DFT results

BN in F-43m, antiphase boundary on (110), after sliding sideways from the ideal structure, repeated every 30 Å by TASK on r2SCAN geometries (remark: not checked against measurements) => calculated reference band gap, defect-free bulk 5.441 eV